1. GaSb (F-43m), interstitial Zn at the Sb core of the 30° Shockley partial, Burgers vector 1/6⟨112⟩, line along ⟨110⟩, glide plane (111), core structure: glide set, with its core atoms paired along the line, one defect per 17.3 Å of line: r²SCAN distance between zinc and its closest atom in the bulk, charge 0 2.57 Å, net charge on the zinc atom from Löwdin population analysis, for the bulk defect with total charge 0 1.18 e, relaxation volume Ω_rel in the bulk for charge state 0 15.6 Å³